Computed values

According to r2SCAN, Y2GaS (space group Cmcm) has a unscreened plasma energy of free electrons of 3.25 eV, a least unscreened plasma energy over polarisations of 2.62 eV, a lowest plasmon of 16.22 eV, a plasmonic quality −ε1/ε2 at 633 nm of 0.11, a sunlight absorbed by an opaque piece of 50 % and a daylight through a 10 nm film of 43 %.

According to r2SCAN, TiP2 (space group P4/nmm) has a unscreened plasma energy of free electrons of 3.73 eV, a least unscreened plasma energy over polarisations of 1.86 eV, a lowest plasmon of 20.53 eV, a sunlight absorbed by an opaque piece of 45 %, a daylight through a 10 nm film of 14 % and a width of hyperbolic range of 0.00 eV.

At the r2SCAN level, Mg₄Pd₅Bi₄ (space group #160) shows a unscreened plasma energy of free electrons of 4.52 eV, a least unscreened plasma energy over polarisations of 3.56 eV, a lowest plasmon of 13.17 eV, a sunlight absorbed by an opaque piece of 45 %, a daylight through a 10 nm film of 37 % and a width of hyperbolic range of 0.00 eV.

According to r2SCAN, Nb₃Ru₄Cu (space group #139) has a unscreened plasma energy of free electrons of 2.86 eV, a lowest plasmon of 14.15 eV, a sunlight absorbed by an opaque piece of 39 %, a daylight through a 10 nm film of 10 %, a width of hyperbolic range of 0.00 eV and a mean interband ε2 from 800 to 2500 nm of 39.

At the r2SCAN level, SrPdAgGa₂ (space group #119) shows a unscreened plasma energy of free electrons of 5.46 eV, a lowest plasmon of 11.41 eV, a plasmonic quality −ε1/ε2 at 633 nm of 0.78, a sunlight absorbed by an opaque piece of 30 %, a daylight through a 10 nm film of 36 % and a width of hyperbolic range of 0.00 eV.

According to r2SCAN, MgRh4CuGa2 (space group P4/mmm) has a unscreened plasma energy of free electrons of 5.16 eV, a least unscreened plasma energy over polarisations of 4.76 eV, a lowest plasmon of 18.82 eV, a plasmonic quality −ε1/ε2 at 633 nm of 0.03, a sunlight absorbed by an opaque piece of 40 % and a daylight through a 10 nm film of 27 %.

According to r2SCAN, Sr₂Au₆Si (space group #225) has a unscreened plasma energy of free electrons of 5.96 eV, a lowest plasmon of 11.31 eV, a plasmonic quality −ε1/ε2 at 633 nm of 0.05, a sunlight absorbed by an opaque piece of 29 %, a daylight through a 10 nm film of 28 % and a mean interband ε2 from 800 to 2500 nm of 28.

According to r2SCAN+rVV10, Ca₇Bi₃N₂ (space group #65) has a unscreened plasma energy of free electrons of 2.03 eV, a least unscreened plasma energy over polarisations of 1.51 eV, a lowest plasmon of 0.96 eV, a width of clear window above plasmon of 0.00 eV, a sunlight absorbed by an opaque piece of 70 % and a daylight through a 10 nm film of 60 %.

According to r2SCAN, Sc2Pd2Zn (space group Immm) has a unscreened plasma energy of free electrons of 4.28 eV, a least unscreened plasma energy over polarisations of 2.73 eV, a lowest plasmon of 11.45 eV, a plasmonic quality −ε1/ε2 at 633 nm of 0.33, a sunlight absorbed by an opaque piece of 41 % and a daylight through a 10 nm film of 39 %.

At the r2SCAN level, CrMnAl₂ (space group #99) shows a unscreened plasma energy of free electrons of 3.24 eV, a least unscreened plasma energy over polarisations of 1.83 eV, a lowest plasmon of 18.07 eV, a sunlight absorbed by an opaque piece of 46 %, a daylight through a 10 nm film of 21 % and a width of hyperbolic range of 0.00 eV.

At the r2SCAN level, BaMg2Zn9 (space group R-3m) shows a unscreened plasma energy of free electrons of 4.65 eV, a least unscreened plasma energy over polarisations of 3.89 eV, a lowest plasmon of 11.56 eV, a plasmonic quality −ε1/ε2 at 633 nm of 0.40, a sunlight absorbed by an opaque piece of 26 % and a daylight through a 10 nm film of 11 %.

At the r2SCAN level, CoGa₂ (space group #70) shows a unscreened plasma energy of free electrons of 3.90 eV, a least unscreened plasma energy over polarisations of 3.32 eV, a lowest plasmon of 15.70 eV, a sunlight absorbed by an opaque piece of 48 %, a daylight through a 10 nm film of 36 % and a width of hyperbolic range of 0.00 eV.

At the r2SCAN level, Hf₃Cu (space group #223) shows a unscreened plasma energy of free electrons of 4.14 eV, a lowest plasmon of 15.96 eV, a plasmonic quality −ε1/ε2 at 633 nm of 0.34, a sunlight absorbed by an opaque piece of 36 %, a daylight through a 10 nm film of 19 % and a mean interband ε2 from 800 to 2500 nm of 41.

According to r2SCAN+U, CuPd₂O₄ (space group #227) has a unscreened plasma energy of free electrons of 2.29 eV, a lowest plasmon of 1.05 eV, a width of clear window above plasmon of 0.00 eV, a sunlight absorbed by an opaque piece of 55 %, a daylight through a 10 nm film of 28 % and a mean interband ε2 from 800 to 2500 nm of 5.3.

According to r2SCAN, HfRuAl (space group Cmcm) has a unscreened plasma energy of free electrons of 4.71 eV, a least unscreened plasma energy over polarisations of 3.81 eV, a lowest plasmon of 18.83 eV, a sunlight absorbed by an opaque piece of 46 %, a daylight through a 10 nm film of 26 % and a width of hyperbolic range of 0.00 eV.

At the r2SCAN level, Li4BaAg2 (space group P42/mnm) shows a unscreened plasma energy of free electrons of 3.70 eV, a least unscreened plasma energy over polarisations of 3.61 eV, a lowest plasmon of 4.80 eV, a width of clear window above plasmon of 0.00 eV, a plasmonic quality −ε1/ε2 at 633 nm of 2.1 and a sunlight absorbed by an opaque piece of 27 %.

According to r2SCAN, V4MnRu3 (space group P4/mmm) has a unscreened plasma energy of free electrons of 4.95 eV, a least unscreened plasma energy over polarisations of 3.99 eV, a lowest plasmon of 10.86 eV, a sunlight absorbed by an opaque piece of 38 %, a daylight through a 10 nm film of 14 % and a width of hyperbolic range of 0.00 eV.

At the r2SCAN level, MgIrP (space group #14) shows a unscreened plasma energy of free electrons of 1.99 eV, a least unscreened plasma energy over polarisations of 1.72 eV, a lowest plasmon of 20.93 eV, a sunlight absorbed by an opaque piece of 53 %, a daylight through a 10 nm film of 29 % and a width of hyperbolic range of 0.00 eV.

According to r2SCAN, NiSi₂P₃ (space group #44) has a unscreened plasma energy of free electrons of 2.63 eV, a least unscreened plasma energy over polarisations of 1.89 eV, a lowest plasmon of 19.69 eV, a sunlight absorbed by an opaque piece of 59 %, a daylight through a 10 nm film of 32 % and a width of hyperbolic range of 0.11 eV.

According to r2SCAN, Sc4Pt2Ga (space group R-3m) has a unscreened plasma energy of free electrons of 2.70 eV, a least unscreened plasma energy over polarisations of 2.50 eV, a lowest plasmon of 13.54 eV, a plasmonic quality −ε1/ε2 at 633 nm of 0.13, a sunlight absorbed by an opaque piece of 48 % and a daylight through a 10 nm film of 39 %.

According to r2SCAN, AuSnSe₂ (space group #166) has a unscreened plasma energy of free electrons of 5.55 eV, a least unscreened plasma energy over polarisations of 5.30 eV, a lowest plasmon of 16.02 eV, a sunlight absorbed by an opaque piece of 44 %, a daylight through a 10 nm film of 22 % and a width of hyperbolic range of 0.00 eV.

At the r2SCAN level, V₄ZnGeC₂ (space group #187) shows a unscreened plasma energy of free electrons of 2.86 eV, a least unscreened plasma energy over polarisations of 1.90 eV, a lowest plasmon of 18.63 eV, a plasmonic quality −ε1/ε2 at 633 nm of 0.04, a sunlight absorbed by an opaque piece of 44 % and a daylight through a 10 nm film of 25 %.

According to r2SCAN, Pd4PtAg3 (space group C2/m) has a unscreened plasma energy of free electrons of 5.05 eV, a least unscreened plasma energy over polarisations of 4.75 eV, a plasmonic quality −ε1/ε2 at 633 nm of 0.62, a sunlight absorbed by an opaque piece of 32 %, a daylight through a 10 nm film of 27 % and a width of hyperbolic range of 0.00 eV.

According to r2SCAN, Cu₆Zn₂Al (space group #12) has a unscreened plasma energy of free electrons of 8.49 eV, a least unscreened plasma energy over polarisations of 8.04 eV, a lowest plasmon of 12.89 eV, a plasmonic quality −ε1/ε2 at 633 nm of 2.1, a sunlight absorbed by an opaque piece of 20 % and a daylight through a 10 nm film of 42 %.

At the r2SCAN level, ScNi₅Zn₇ (space group #44) shows a unscreened plasma energy of free electrons of 4.47 eV, a least unscreened plasma energy over polarisations of 3.22 eV, a lowest plasmon of 13.27 eV, a plasmonic quality −ε1/ε2 at 633 nm of 0.35, a sunlight absorbed by an opaque piece of 34 % and a daylight through a 10 nm film of 25 %.

According to r2SCAN, Pd3VS4 (space group P-43m) has a unscreened plasma energy of free electrons of 2.61 eV, a lowest plasmon of 12.87 eV, a sunlight absorbed by an opaque piece of 63 %, a daylight through a 10 nm film of 49 % and a mean interband ε2 from 800 to 2500 nm of 8.2.

According to r2SCAN+rVV10, YTe (space group #187) has a unscreened plasma energy of free electrons of 2.46 eV, a least unscreened plasma energy over polarisations of 2.36 eV, a lowest plasmon of 0.73 eV, an interband onset of 1.15 eV, a width of clear window above plasmon of 0.42 eV and a sunlight absorbed by an opaque piece of 67 %.

At the r2SCAN level, Mg₂WIr₅B₂ (space group #127) shows a unscreened plasma energy of free electrons of 3.59 eV, a least unscreened plasma energy over polarisations of 2.85 eV, a lowest plasmon of 17.59 eV, a sunlight absorbed by an opaque piece of 48 %, a daylight through a 10 nm film of 25 % and a width of hyperbolic range of 0.00 eV.

At the r2SCAN level, MgCuAu₁₄ (space group #123) shows a unscreened plasma energy of free electrons of 7.49 eV, a least unscreened plasma energy over polarisations of 7.36 eV, a plasmonic quality −ε1/ε2 at 633 nm of 3.0, a sunlight absorbed by an opaque piece of 21 %, a daylight through a 10 nm film of 55 % and a width of hyperbolic range of 0.00 eV.

At the r2SCAN level, HfNiCuAl (space group P-6m2) shows a unscreened plasma energy of free electrons of 3.50 eV, a least unscreened plasma energy over polarisations of 2.02 eV, a lowest plasmon of 15.28 eV, a sunlight absorbed by an opaque piece of 49 %, a daylight through a 10 nm film of 27 % and a width of hyperbolic range of 0.00 eV.

According to r2SCAN, Mg₅Pd₆As (space group #65) has a unscreened plasma energy of free electrons of 4.92 eV, a least unscreened plasma energy over polarisations of 4.59 eV, a lowest plasmon of 15.72 eV, a plasmonic quality −ε1/ε2 at 633 nm of 0.71, a sunlight absorbed by an opaque piece of 33 % and a daylight through a 10 nm film of 37 %.

At the r2SCAN level, ZrNbRh₆ (space group #194) shows a unscreened plasma energy of free electrons of 4.91 eV, a least unscreened plasma energy over polarisations of 4.86 eV, a lowest plasmon of 10.15 eV, a sunlight absorbed by an opaque piece of 37 %, a daylight through a 10 nm film of 12 % and a width of hyperbolic range of 0.00 eV.